| Crystal | Space group | Case | Functional | Result | expt. |
|---|---|---|---|---|---|
| monoclinic gallium(III) sulfide | #9 | - | DFT-HSE06 | calculated energy band gap 3.1 eV | band gap = 3.2 eV |
| IrSrO4 | #15 | - | DFT-HSE06 | calculated energy band gap 1.9 eV | - |
| Al2RhMn | #139 | - | r2SCAN+rVV10 | modulus of rigidity 73 GPa; Young's modulus 188 GPa | - |
| YLi5S4 | #10 | - | r2SCANh | atomic volume 17 A^3/atom | - |
| Mo2Ta | #139 | - | DFT-r2SCAN | magnetization M 0.0 μB/atom | - |
| RhNi3Ge4 | #6 | (0 1 1) surface, sites: 1 | RPA, on RPBE's structures | H2O adsorption energy (RPA) -0.23 eV; NH3 adsorption energy (RPA) -0.68 eV; RPA adsorption energy difference (H2O minus NH3) 0.45 eV | - |
| CoFeGe4 | #65 | - | DFT-r2SCAN | modulus of rigidity 61 GPa; Young's modulus 157 GPa | - |
| SnGaCuS4 | #82 | - | r2SCAN+rVV10 | magnetization M 0.0 μB/atom | - |